Simulation summary

CrSnO4B (Pnma, #62); DFT-r2SCAN; density: 4.87 g/cm³; energy above competing phases: -15 meV/atom; cohesive energy: 5.69 eV/atom